Computed values

P substituting for Ru at the coincidence interface of RuAl(110) with N-terminated TiN(111), most stable site, one solute atom per 1.64 nm², matched at 13:21 surface cells, rotated by 11.3°, TiN strained by 1.7% and -1.2%; r2SCAN (remark: an idealized interface, with no sites tried inside the TiN); smallest P-N spacing around the P solute 1.73 angstrom; atoms-in-molecules (AIM) charge of the P solute atom -0.18 e; V_Vor(P solute) 12.2 Å^3